First-principles data

compound  case  functional  remark  result
amorphous SiO₂ surface bearing 4.1 OH groups per nm²  reaction [C4H9O3P]H* + Hf(OtBu)4 → [C4H9O3P]Hf(OtBu)3* + tBuOH (Hf(OtBu)4 = tetrakis(tert-butoxo)hafnium) at a full inhibitor layer of butylphosphonic acid (bound by BuPO3H2 + OH* → PC4H10O3* + H2O; 3.4 per nm²), 1.45 nm² cell  HSE06-D3(BJ)//r²SCAN+rVV10  not checked against measurements; one patch of a glass that a learned potential made; the slab has a lower form; the top may be a constrained point on the way into the layer  transition-state energy (relative to the separated reactants) -0.38 eV
amorphous indium gallium oxide with an atomic In:Ga ratio of 1:1  Ga atom (with a share of the trapped electrons; neighbours O at 1.86, 1.88 and 1.89 Å; nearest metal Ga at 2.45 Å; 1.58 Å from the defect) at an O vacancy (charge 0; the missing O was bonded to 1 In and 2 Ga; nearest metals Ga at 1.4 Å, Ga at 1.6 Å, In at 2.6 Å, In at 3.8 Å and In at 3.9 Å)  HSE06 on r²SCAN geometries  such values missed their lab check; a learned potential made the glass; the sign means little, as η is near 1  quadrupole coupling C_Q of ⁷¹Ga 21.3 MHz; field-gradient asymmetry η 0.87
gas-phase dissociative electron attachment e⁻ + Si(iPr)F2 → Si(iPr)F + F⁻  -  CCSD(T)//ωB97X-D3(BJ)  not checked against measurements  thermochemical threshold energy at 0 K 1.87 eV
aqueous [Al(C2H4NO2)2(H2O)2]⁺  octahedral, singlet, ligand bound by 2 amine N and 2 carboxyl O; ligand, in any protonation state: glycinate  ωB97M-V/SMD//B3LYP-D4 with no outer waters  -  Wiberg bond order from Al to the ligand's carboxyl O 0.44; Wiberg bond order from Al to the ligand's amine N 0.36; Wiberg bond order from Al to water 0.35